formula, symmetry, system, functional, remark, electron work function [eV]
CaZn3Al, I4mm, "(100) surface, 8.3 Å film", HSEsol, -, 3.82
Ti2TaNb8, -, "slab model of the (001) surface, thickness t ≈ 12 Å (ordered-cell indices)", r2SCAN, -, 3.63
rock-salt ThC(001) surface, "Fm-3m, cubic", film thickness 13.2 Å, HSE06, -, 3.04
In3Se4, "R-3m, rhombohedral", "ultrathin sheet, 2-layer slab", r2SCAN+D3(BJ), doubtful, 5.09
AgSnBi(11-20) surface, "R-3m, rhombohedral", film thickness 9.0 Å, SG4, -, 4.21
La6CN2, P-1, "(110) surface, 6.2 Å film", HISS, -, 2.52
AgSn2Se3(010) surface, "Immm, orthorhombic", film thickness 5.7 Å, PBEsol, -, 4.70
TiVMoCo(110) surface, "F-43m, cubic", film thickness 8.4 Å, PBEsol, -, 4.65
Sc2Au6In(100) surface, "C2/m, monoclinic", film thickness 8.7 Å, mBEEF, -, 4.07
Sr6Sb3O2(101) surface, "I4/mmm, tetragonal", film thickness 14.6 Å, HISS, -, 3.27
Cu2HgSiSe2Te2(110) surface, "Fmm2, orthorhombic", film thickness 8.9 Å, r2SCAN+D3(BJ), -, 5.37
SrMgAgSn2(100) surface, "I-4m2, tetragonal", film thickness 11.5 Å, PBEsol, -, 3.74
Fe2Pd7, Fmmm, "(010) surface, 11.3 Å film", r2SCAN, -, 4.66
SrAg2GaS4(100) surface, "I-42m, tetragonal", film thickness 6.7 Å, PBEsol, -, 6.10
TiPdAu(110) surface, "I4mm, tetragonal", film thickness 9.4 Å, r2SCAN+SOC, -, 4.64
TiTaFeCo, F-43m, "(110) surface, 4.2 Å film", r2SCAN, doubtful, 4.27